1. silicon vacancy close to the Si(001)/Si2N2O interface, 7.8 Å on the Si side of interface 1, site bonded to 4 Si atoms: HSE06 hybrid DFT (remark: one site in one model; this method missed its lab check) isotropic Si-29 hyperfine coupling of the atom with the most spin (charge state -1) -282.5 MHz
2. vacancy on the C site near the SiO2-on-4H-SiC(1-100) interface, on the 4H-SiC side, 1.2 Å from interface 2, site with 4 Si nearest neighbors: HSE06 hybrid DFT (remark: one site in one model; this method missed its lab check) isotropic Si-29 hyperfine coupling of the atom with the most spin (charge state +1) -1375.9 MHz
3. Mg_Ga substituent at a Ga dangling-bond site with three N back-bonds near the Si3N4/polar-GaN interfaces, in the GaN, 0.6 Å away from interface 1 with Si3N4, gallium face (0001): HSE06 hybrid DFT (remark: one site in one model; this method missed its lab check) isotropic Si-29 hyperfine coupling of the atom with the most spin (charge state -1) -630.3 MHz
4. V_O near the SiO2/Si(111) interface, layer: amorphous SiO2, distance from interface 2: 2.2 Å, bonded atoms: 2 Si: HSE06 hybrid DFT (remark: one site in one model; the carrier is trapped on other atoms nearby; its rebonding leaves an atom further out short of a bond; this method missed its lab check) isotropic Si-29 hyperfine coupling of the atom with the most spin (charge state +1) -271.1 MHz
5. N vacancy near the interface of SiO2 on Si3N4 (model 2), layer: amorphous Si3N4, distance from interface 2: 2.2 Å, bonded atoms: 3 Si: HSE06 hybrid DFT (remark: one site in one model; this method missed its lab check) isotropic Si-29 hyperfine coupling of the atom with the most spin (charge state -2) -15.2 MHz
6. a Si dangling bond (backed by three Si) with added S near the interface of SiO2 on Si0.75Ge0.25(001) strained to Si, 0.8 Å into the Si0.75Ge0.25 from interface 2: HSE06 hybrid DFT (remark: one site in one model; the passivant also bonds to other atoms; the defect moves or rebonds away from this site; this method missed its lab check) isotropic Si-29 hyperfine coupling of the atom with the most spin (charge state 0) -305.9 MHz
7. Cu on Si's site near the interface of pseudomorphic Si0.75Ge0.25 on Si(001), 2.0 Å on the Si side of interface 1, site bonded to 4 Si atoms: HSE06 hybrid DFT (remark: one site in one model; this method missed its lab check) isotropic Si-29 hyperfine coupling of the atom with the most spin (charge state 0) -134.6 MHz
8. regular Si-Si bond with added H and Cl near the interface of Si4O5N2 on Si(001), z = 1.0 Å into Si, with z = 0 at interface 1: HSE06 hybrid DFT (remark: one site in one model; its rebonding leaves an atom further out short of a bond; the defect moves or rebonds away from this site; this method missed its lab check) isotropic Si-29 hyperfine coupling of the atom with the most spin (charge state -1) -115.9 MHz
9. an N vacancy with added H near the interface of Si3N4 on Si(001), 2.1 Å into the amorphous Si3N4 from interface 1: HSE06 hybrid DFT (remark: one site in one model; this method missed its lab check) isotropic Si-29 hyperfine coupling of the atom with the most spin (charge state +1) -688.2 MHz
10. interstitial hydrogen near the interfaces of a ZrO2/SiO2 bilayer dielectric on Si(001), lower Si(001)/a-SiO2 interface 4, 0.3 Å into the SiO2, coordinated to 1 O at q = +1, to 1 Si at q = -1: HSE06 hybrid DFT (remark: one site in one model; this method missed its lab check) isotropic Si-29 hyperfine coupling of the atom with the most spin (charge state 0) -134.6 MHz
11. near-interfacial V_O defect with one H atom added, a-HfO2 on a-SiO2, model #2, 0.3 Å into the a-HfO2 from interface 1: HSE06 hybrid DFT (remark: one site in one model; this method missed its lab check) isotropic Si-29 hyperfine coupling of the atom with the most spin (charge state 0) -422.2 MHz